Computed values

Within r2SCAN+rVV10, the etch step (*O)3Sn(OH) + HF(g) → (*O)3SnF + H2O(g) (HF replacing OH; Sn in place of the reacting Si atom) on single-silanol-terminated (101) surface of α-cristobalite SiO2 with a hydroxyl density of 4.9 nm⁻² (supercell cross-section 1.63 nm²) (remark: not checked against measurements; a lower adsorbed state, with the proton already passed, may exist) is found to have an adsorption energy ΔE_ads of the unreacted species (more negative = more strongly bound) of -0.65 eV.